Computed values

1. Ti5In4 [I4/mmm, no. 139], (110) surface, slab thickness = 14.3 Å: HSE calculated energy band gap 0.00 eV
2. Y3AgZn2 [P4/mmm, no. 123], (101) surface, slab thickness = 6.7 Å: HSE calculated energy band gap 0.00 eV